Calculated properties

Q: What does optB88-vdW//rev-vdW-DF2 give for cyclo[CH(CH2CH3)CH2CH2CH2CH2] adsorbed on Al-terminated NiAl(100) (remark: the same calculation in rev-vdW-DF2 missed its lab check)?
A: The adsorption energy (negative if bound) is -0.66 eV and the formation energy (against CH4(g) and H2(g)) is 4.00 eV.

Q: What does r2SCAN + T-matrix and Boltzmann transport give for the oxygen monovacancy (V_O) in argutite (germanium dioxide) (neutral, 1e20 defects/cm³, 300 K, relaxation-time approximation) (remark: this method missed its lab check; a lower structure may have been missed; this charge state may not be the stable one)?
A: The phonon frequency (below which 50% of the heat is carried) is 4.2 THz and the phonon mean free path (below which 50% of the heat is carried) is 33 nm.

Task: estimate the r2SCAN+rVV10 result for the reaction CH3* + H* → CH4(g) (recombinative desorption) at two top atoms that face each other across a trough (Ge-CH3 and Sn-H) on hydrogen-passivated germanium (110) surface outside the reaction site (1.36 nm² cell).
Answer: C-H distance at the transition state (a bond that the reaction forms) 1.40 Å, Ge-C distance at the transition state (a bond that the reaction breaks) 2.23 Å, Sn-H distance at the transition state (a bond that the reaction breaks) 2.14 Å and lower bound on the transition state's imaginary frequency 1276 cm-1

Q: What does r2SCAN give for N on an O site at the (101) twin boundary of monoclinic HfO2 (substituting for O 0.2 Å from the boundary plane, charge -1, one solute atom per 0.82 nm²) (remark: not checked against measurements; no finite-size charge correction)?
A: The segregation energy from a substitutional site in bulk HfO2 (negative if bound) is 0.11 eV.

Task: estimate the r2SCAN+rVV10 result for a tetragonal KNbO3(001) thin film (space group P4mm) with platinum (001) top and bottom electrodes shorted together (16 cation planes thick, ending in NbO2 below and KO above, fcc Pt strained to fit the film, abrupt single-domain model, polarized toward the top interface, reached by spontaneous reversal from the opposite polarity, at the interface that the polarization points toward) (remark: not checked against measurements).
Answer: areal density of contacts from the film's O to the electrode's Pt 6.3 per nm², shortest length of contacts from the film's O to the electrode's Pt 2.23 Å, mean length of contacts from the film's O to the electrode's Pt 2.23 Å, areal density of contacts from the film's K to the electrode's Pt 31.7 per nm², shortest length of contacts from the film's K to the electrode's Pt 2.80 Å and mean length of contacts from the film's K to the electrode's Pt 3.50 Å

Task: estimate the HSE06 result for H at an interstitial site in amorphous In-Sn oxide (In:Sn = 5:1 at. ratio) (155-atom sample no. 6) (remark: a learned potential made the glass; the activation energy is too high, to judge by measurements on In-Ga-Zn oxides).
Answer: long-range migration barrier from the deepest site (charge +1) 1.27 eV

Task: estimate the RPBE on rescaled r2SCAN geometries result for a freestanding 0.44-nm-diameter nanowire oriented along the [0001] direction of Ti (titanium) (P6_3/mmc) (4 atoms per repeat, 300 K, current along the wire) (remark: not checked against measurements; a lower magnetic state may have been missed; another spin state competes).
Answer: ballistic conductance 1.47 G₀, ballistic conductance per cross-sectional area 0.748 ×10¹⁵ S/m², ratio to the bulk's ballistic conductance per area 1.08, ratio to the bulk's conductivity (at the same constant relaxation time) 1.31 and share of the ballistic conductance in the majority spin channel 68 %

Task: estimate the LDA result for a SrTiO3–SrZrO3 perovskite superlattice with (001) orientation (2 and 2 cation planes in turn, stress-free, space group Pmc21, pseudocubic axes a ≤ b) (remark: the same calculation in PBEsol on the r2SCAN+rVV10 structure missed its lab check).
Answer: optical permittivity along a 5.11, optical permittivity along b 5.11 and optical permittivity along c 5.23